{"formula": "Cu2HgPbTe4", "sg": "I-42m", "xc": "LDA", "density of electronic states g(E) within roughly 0.2 eV on either side of the Fermi level [states/eV per atom]": 0.223}
{"formula": "GaAlO2", "sg": "R-3m, no. 166", "case": "uniaxial strain ∥ [1-100]: -2.4%", "xc": "GGA-PBEsol", "density of electronic states g(E) within roughly 0.2 eV on either side of the Fermi level [states/eV per atom]": 0.020, "elastic strain energy [meV/atom]": 5.970, "σ_uniaxial (tensile > 0) [GPa]": -7.795}
{"formula": "Pb2Ge3", "sg": "R3m, no. 160", "case": "lattice fixed to that of Sn2Ge3", "xc": "r²SCAN", "density of electronic states g(E) within roughly 0.2 eV on either side of the Fermi level [states/eV per atom]": 0.100}
{"formula": "Sr2BaAl", "sg": "P4mm", "xc": "r²SCAN", "density of electronic states g(E) within roughly 0.2 eV on either side of the Fermi level [states/eV per atom]": 0.781, "average electron speed at the Fermi level [10⁵ m/s]": 3.133}
{"formula": "PdNi2AgSn2", "sg": "Cmmm, no. 65", "xc": "HSE03", "density of electronic states g(E) within roughly 0.2 eV on either side of the Fermi level [states/eV per atom]": 0.415}
{"formula": "Fe5Al3", "sg": "Im-3m, no. 229", "xc": "LDA", "density of electronic states g(E) within roughly 0.2 eV on either side of the Fermi level [states/eV per atom]": 0.950, "electron spin polarization in an energy window around EF [%]": -38.02, "maximum site-projected spin moment [μ_B]": 2.002}
{"formula": "YZrSnC", "sg": "P-3m1, no. 164", "xc": "r2SCAN+SOC", "density of electronic states g(E) within roughly 0.2 eV on either side of the Fermi level [states/eV per atom]": 0.375}
{"formula": "Nb2AlSb3", "sg": "P-4m2, no. 115", "xc": "HISS", "density of electronic states g(E) within roughly 0.2 eV on either side of the Fermi level [states/eV per atom]": 0.177}
{"formula": "InAgZn", "sg": "P-6m2", "xc": "AM05", "density of electronic states g(E) within roughly 0.2 eV on either side of the Fermi level [states/eV per atom]": 0.271, "average electron speed at the Fermi level [10⁵ m/s]": 11.70}
{"formula": "CaNiAsN", "sg": "P4/nmm, no. 129", "xc": "r2SCAN+SOC", "density of electronic states g(E) within roughly 0.2 eV on either side of the Fermi level [states/eV per atom]": 0.420}
{"formula": "HfSn2Te6", "sg": "P-3m1", "xc": "r2SCAN+D3(BJ)", "density of electronic states g(E) within roughly 0.2 eV on either side of the Fermi level [states/eV per atom]": 0.254}
{"formula": "PdCu4Sb", "sg": "F-43m, no. 216", "case": "under an applied pressure of 8 GPa", "xc": "LDA", "density of electronic states g(E) within roughly 0.2 eV on either side of the Fermi level [states/eV per atom]": 0.364}
{"formula": "SrLaPt2Zn2", "sg": "P-3m1", "xc": "PBEsol+U", "remark": "doubtful", "density of electronic states g(E) within roughly 0.2 eV on either side of the Fermi level [states/eV per atom]": 0.569}
{"formula": "Pd4AuIn", "sg": "C2/m", "case": "at 3 GPa", "xc": "HSE06", "density of electronic states g(E) within roughly 0.2 eV on either side of the Fermi level [states/eV per atom]": 0.289}
{"formula": "AgAuS2", "sg": "C2/m, no. 12", "case": "uniaxial strain ∥ [100]: +1%", "xc": "PBEsol+D3", "density of electronic states g(E) within roughly 0.2 eV on either side of the Fermi level [states/eV per atom]": 0.126}
{"formula": "SnGe2C", "sg": "R3m, no. 160", "xc": "LDA", "density of electronic states g(E) within roughly 0.2 eV on either side of the Fermi level [states/eV per atom]": 0.043, "G_VRH [GPa]": 67.90, "Hill-averaged Young's modulus [GPa]": 165.1, "elastic stiffness coefficient c11 [GPa]": 198.0, "elastic stiffness coefficient c12 [GPa]": 48.70, "elastic stiffness coefficient c13 [GPa]": 37.14}